Calculated properties

compound & space group & system & functional & lowest optical phonon frequency at Γ (imaginary shown as negative) [cm⁻¹] \\
\hline
YCuP$_{2}$ & No. 119 & - & hybrid DFT (HSE06) & -87.58 \\
Sr2Mn2OTe2F2 & I4/mmm & -0.5% uniaxial strain along [110] & CHGNet 0.3.0 (machine-learned potential) & 16.68 \\